First-principles data

EAM (force field) gives the (101) surface of CoCu8 in I4/mmm (9.7 Å film) a surface energy of 1.78 J m-2.
HSE gives Ge<sub>3</sub>HfLa (11-20) in P6<sub>3</sub>/mmc (12.8 Å thick) (remark: doubtful: it includes the strain energy of another functional's geometry) a surface energy of 1.33 J m-2.
MACE-MPA-0 (machine-learned potential) gives Ir<sub>3</sub>Mn (11-20) in P-6m2 (8.0 Å thick) a surface energy of 2.63 J m-2.
CHGNet 0.3.0 (machine-learned potential) predicts that the (010) surface of M-type GdTaO4 in C2/c (16.5 Å film) has a surface energy of 0.94 J m-2.
PET-OMat-S (machine-learned potential) predicts that the (101) surface of MgSc5Zn4 in P4/mmm (9.7 Å film) has a surface energy of 1.26 J m-2.
PBEsol+D3(BJ) predicts that ClF<sub>2</sub>GeRb (010) in P2<sub>1</sub>/m (18.0 Å thick) (remark: doubtful: it includes the strain energy of another functional's geometry) has a surface energy of 0.23 J m-2.
PET-OMat-S (machine-learned potential) predicts that NiRh<sub>3</sub> (111) in Pm-3m (6.4 Å thick) has a surface energy of 1.87 J m-2.
HSE predicts that GaNiV<sub>4</sub> (100) in Cmmm (5.9 Å thick) (remark: doubtful: it includes the strain energy of another functional's geometry) has a surface energy of 2.59 J m-2.